Computed values

Q: What does B3LYP-D4/C-PCM with no outer waters give for the [Pt(C2H8N2)2]2+ cation in aqueous media (square planar, singlet, ligand bound by 4 amine N; ligand, in any protonation state: ethylenediamine)?
A: The r(Pt–N_amine) is 2.073 angstrom.